DFT results

Rb2CrH5 (No. 123) by HSE06 → calculated minimum direct band gap 4.18 eV
KNa5Bi2 (No. 156) by HSE06 → calculated minimum direct band gap 0.27 eV, calculated E_g^SOC 0.00 eV
C22H28CuN2O10 (No. 2) by HSE06 → calculated minimum direct band gap 3.95 eV
K2WO2(P2O7) (No. 15) by r2SCAN → calculated minimum direct band gap 4.30 eV, calculated E_g^SOC 4.22 eV
Rb2MnSc2S6 (No. 12) by HSE06 → calculated minimum direct band gap 1.35 eV
PoF4 (No. 141) by HSE06 → calculated minimum direct band gap 5.67 eV, calculated E_g^SOC 4.56 eV, calculated smallest direct gap including spin–orbit coupling (SOC) 4.62 eV
Na2PbThSe4 (No. 10) by HSE06 → calculated minimum direct band gap 2.32 eV, calculated E_g^SOC 2.00 eV, calculated smallest direct gap including spin–orbit coupling (SOC) 2.28 eV
C9H16O3 (No. 4) by HSE06 → calculated minimum direct band gap 6.47 eV, calculated E_g^SOC 6.47 eV
KTe3O6F (No. 148) by HSE06 → calculated minimum direct band gap 4.49 eV, calculated E_g^SOC 4.42 eV, calculated smallest direct gap including spin–orbit coupling (SOC) 4.45 eV
Cs2TaI4Cl2 (C2/m) by r2SCAN+rVV10 → calculated minimum direct band gap 0.74 eV, calculated E_g^SOC 0.71 eV
Cs2Pd3Se4 (No. 69) by HSE06 → calculated minimum direct band gap 2.08 eV, calculated E_g^SOC 1.80 eV
ScGaMoO6 (No. 102) by HSE06 → calculated minimum direct band gap 2.88 eV, calculated E_g^SOC 2.88 eV
Gd2HfO5 (Pnma) by HSE06 → calculated minimum direct band gap 5.47 eV, calculated E_g^SOC 5.41 eV
(N2H5)2(C2N8) (No. 2) by r2SCAN+rVV10 → calculated minimum direct band gap 4.52 eV
La3Y13O24 (No. 5) by HSE06 → calculated minimum direct band gap 5.38 eV, calculated E_g^SOC 5.20 eV
MnGeO3 ilmenite by HSE06 → calculated minimum direct band gap 3.66 eV
La2SiCl2 (No. 166) by r2SCAN+rVV10 → calculated minimum direct band gap 0.57 eV
C18H17N3 (No. 2) by r2SCAN+rVV10 → calculated minimum direct band gap 1.80 eV
K5CuPoO2 (No. 123) by HSE06 → calculated minimum direct band gap 2.42 eV, calculated E_g^SOC 1.94 eV, calculated smallest direct gap including spin–orbit coupling (SOC) 2.01 eV
NaMg2AlS4 (No. 121) by HSE06 → calculated minimum direct band gap 4.53 eV, calculated E_g^SOC 4.47 eV
CsAsH2 (Pmmn) by r2SCAN+rVV10 → calculated minimum direct band gap 2.05 eV
KNaMn2Cl6 (No. 15) by HSE06 → calculated minimum direct band gap 5.56 eV
LaB2O4Cl (No. 2) by HSE06 → calculated minimum direct band gap 6.66 eV, calculated E_g^SOC 6.61 eV
LiGeCl3 (No. 160) by r2SCAN+rVV10 → calculated minimum direct band gap 4.62 eV
Rb2Pd3Se4 (Fddd) by r2SCAN+rVV10 → calculated minimum direct band gap 1.16 eV
BaZn2(AsO4)2 (No. 14) by r2SCAN → calculated minimum direct band gap 3.88 eV
NaBeB3O6 (No. 33) by r2SCAN → calculated minimum direct band gap 6.06 eV
Cs3SbBr6 (No. 84) by HSE06 → calculated minimum direct band gap 3.72 eV, calculated E_g^SOC 3.39 eV, calculated smallest direct gap including spin–orbit coupling (SOC) 3.51 eV
Re4Xe3O10F14 (No. 2) by r2SCAN+rVV10 → calculated minimum direct band gap 2.07 eV, calculated E_g^SOC 2.04 eV
RaAcAgS3 (No. 12) by HSE06 → calculated minimum direct band gap 2.23 eV, calculated E_g^SOC 2.21 eV, calculated smallest direct gap including spin–orbit coupling (SOC) 2.21 eV
Tl2MnPdBr6 (C2/m) by r2SCAN+U+rVV10 → calculated minimum direct band gap 1.25 eV, calculated E_g^SOC 1.21 eV
Sr2CaUN4 (P2/m) by HSE06 → calculated minimum direct band gap 2.15 eV, calculated E_g^SOC 1.86 eV, calculated smallest direct gap including spin–orbit coupling (SOC) 1.98 eV